Simulation summary

Ga2 Rh1 Zr2 (No. 127) by r2SCAN -> states at the Fermi level 0.51 per eV per atom
Ra3CaPb2O6 (P-3m1) by r2SCAN -> calculated least direct gap with spin-orbit coupling 2.75 eV
Rb2TlBiBr6 (P21/c) by r2SCAN+rVV10 -> electrons per atom (filled shells, Rb 4p) 6.0, band centre from the valence band top (filled shells, Rb 4p) -10.09 eV, electrons per atom (filled shells, Tl 6s) 1.9, band centre from the valence band top (filled shells, Tl 6s) -3.91 eV, electrons per atom (filled shells, Tl 6p) 0.9, electrons per atom (filled shells, Bi 6s) 2.0
La6 Sb1 Se5 (No. 12) by r2SCAN+rVV10 -> elastic constant (C44) 59.8 GPa, elastic constant (C55) 59.4 GPa, elastic constant (C66) 39.5 GPa, elastic constant (C15) -28.1 GPa, elastic constant (C25) 28.1 GPa, elastic constant (C35) -0.1 GPa
Mo1 W1 (No. 2) by r2SCAN -> electrons per atom (filled shells, W 5d) 4.9, band centre from the Fermi level (filled shells, W 5d) -3.15 eV, electrons per atom (filled shells, Mo 4d) 5.2, band centre from the Fermi level (filled shells, Mo 4d) -3.05 eV
Ru2 Y1 Zr1 (No. 225) by r2SCAN -> wavelength (dip in reflectance) 480 nm, reflectance (dip in reflectance) 40 %
Mn1 O11 Pb5 Sb2 (No. 63) by r2SCAN+U -> Neel temperature 2.3 K, mean field temperature 3.5 K, Curie Weiss temperature -3.9 K, magnon bandwidth 0.38 meV, fastest magnon speed 0.32 km/s, slowest magnon speed 0.14 km/s
Ag1 Br4 Hg1 Li1 (No. 74) by r2SCAN+rVV10 -> field gradient Vzz (Li) 0.022 ×10²¹ V/m², field gradient's asymmetry (Li) 0.90, quadrupole coupling size (Li) 0.021 MHz, highest NQR line (Li) 0.012 MHz, field gradient Vzz (Ag) -1.48 ×10²¹ V/m², field gradient's asymmetry (Ag) 0.91